Calculated properties

formula & space group & case & functional & total energy per atom referenced to zero strain [meV atom⁻¹] & mean in-plane normal stress in the tension-positive convention [GPa] \\
\hline
WNi & P4/mmm & +0.8% biaxial strain in the (001) plane & CHGNet 0.3.0 (machine-learned potential) & 1.246 & 1.632 \\
SrAuSi$_{3}$ & I4mm & +2.25% biaxial strain in the (001) plane & PET-OMAD-S (machine-learned potential) & 6.861 & 2.732 \\